Computed values

orthorhombic Cs2HgBr (Cmcm, No. 63) was studied in r²SCAN+rVV10, where its spectral width of the hyperbolic regime equals 1.13 eV and its mean imaginary dielectric constant ε₂ due to interband transitions at wavelengths of 800 to 2500 nm equals 2.8. monoclinic BaMnGaF7 (C2/c, No. 15) was studied in r²SCAN+U, where its number of electrons in occupied 5p states per Ba atom equals 5.9, its band center ε_5p − E_VBM of occupied Ba states equals -11.16 eV, its number of electrons in occupied 3d states per Mn atom equals 5.1, its band center ε_3d − E_VBM of occupied Mn states equals -1.95 eV, its number of electrons in occupied 4s states per Ga atom equals 0.4 and its band center ε_4s − E_VBM of occupied Ga states equals -7.64 eV.